First-principles data

With DFT-PBEsol, we obtain for B2 BeNi(110) (t_film = 3.7 Å) (remark: doubtful) a work function of 5.07 eV.
Calculations on N₂W(112̄0) in P6₃/mmc (t_film = 7.3 Å) with DFT-PBE yield a work function of 3.81 eV.
With SCAN, we obtain for L10 GaTi(101) (t_film = 9.1 Å) a work function of 4.44 eV.
Calculations on Al₂Ni(001) in Immm (t_film = 16.0 Å) with DFT-r2SCAN yield a work function of 4.15 eV.
With DFT-PBEsol, we obtain for AlCuGa(110) in F4̄3m (t_film = 10.1 Å) a work function of 4.63 eV.
With PW91, we obtain for P replacing Te (P_Te) (next to 1 Hf and 2 Pt) in a sheet of HfPtSe₃Te (25% P-doped) (remark: doubtful) a work function of 5.02 eV.
Calculations on Ba₂BiIn(010) in Amm2 (t_film = 8.0 Å) with PW91 yield a work function of 2.90 eV.
With DFT-r2SCAN, we obtain for a neutral Cl monovacancy (V_Cl) (next to 3 Y) in a sheet of Cl₂YZr (36-atom supercell) (remark: doubtful) a work function of 4.70 eV.
Calculations on the (100) surface of SrCu2Sb2 in P4/nmm (4.6 Å film) with DFT-r2SCAN yield a work function of 4.00 eV.
Calculations on C54-Si₂Ti(100) (t_film = 4.8 Å) with DFT-PBEsol yield a work function of 3.96 eV. Experimentally, Si2Ti (Fddd) has a work function of 4.1 eV.
With DFT-PBE, we obtain for a (100) film of FeGe₄Mn (thickness of about 9 Å, with substitution of the outermost Ge by Si) a work function of 4.72 eV.
Calculations on the (100) surface of CeRu2Si2 in I4/mmm (8.3 Å film) with DFT-PBEsol yield a work function of 4.30 eV.
Calculations on a (0001) film of IrMn₃ (slab thickness of about 8 Å) with DFT-PBE yield a work function of 4.96 eV.
Calculations on D022 Al₃V(100) in I4/mmm (t_film = 5.7 Å) with DFT-r2SCAN (remark: doubtful) yield a work function of 4.46 eV.
Calculations on rutile IrO₂(100) (t_film = 6.8 Å) with DFT-PBE yield a work function of 6.31 eV.
With WC, we obtain for a (111) film of NiTi2 (about 10 Å thick) a work function of 3.00 eV.
Calculations on AsMo₂P(100) in Pmn2₁ (t_film = 8.3 Å) with DFT (LDA) yield a work function of 4.48 eV.
Calculations on Bi₂GeSe₂Te₂(101̄1) in R3̄m (t_film = 10.7 Å) with DFT-PBEsol yield a work function of 4.58 eV.
Calculations on HfTi₂(100) in C2/m (t_film = 21.2 Å) with DFT-PBE yield a work function of 3.42 eV.
Calculations on the (100) surface of Pt2GeSi in Pmn21 (3.6 Å film) with DFT-PBEsol yield a work function of 4.88 eV.
With DFT-PBE, we obtain for AuIn₂Sn₂(010) in Fmm2 (t_film = 4.9 Å) a work function of 4.27 eV.
With r²SCAN+SOC, we obtain for AlRhTh(101̄0) in P6̄2m (t_film = 6.1 Å) a work function of 2.81 eV.
With DFT-PBE, we obtain for CoPW(100) in Pnma (t_film = 8.7 Å) a work function of 4.93 eV.
Calculations on SiTi(010) in Cmmm (t_film = 12.5 Å) with DFT-r2SCAN yield a work function of 3.56 eV.
With DFT-PBE, we obtain for the (001) surface of PdSbTe in P213 (13.3 Å film) a work function of 4.56 eV.
Calculations on the (001) surface of Ta2C in Pbcn (5.4 Å film) with WC yield a work function of 3.35 eV.
With r²SCAN+D3(BJ), we obtain for a sheet of MoS₆TaW in Cm (2L) a work function of 5.92 eV.
Calculations on the (110) surface of inverse Heusler Mn2RuSi in F-43m (4.0 Å film) with DFT-PBEsol yield a work function of 4.75 eV.
With rev-vdW-DF2, we obtain for a sheet of GeSb₂Te₄ in R3m (2L) (remark: doubtful) a work function of 4.40 eV.
Calculations on the (001) surface of ZrTa2C3 in I4/mmm (20.3 Å film) with DFT (LDA) yield a work function of 3.79 eV.
Calculations on the (001) surface of Li2MnCoAs2 in P-4m2 (12.4 Å film) with DFT-PBE (remark: doubtful) yield a work function of 2.93 eV.
With DFT-PBE, we obtain for Pb₃Sr₂(100) in P4/mbm (t_film = 16.9 Å) a work function of 3.08 eV.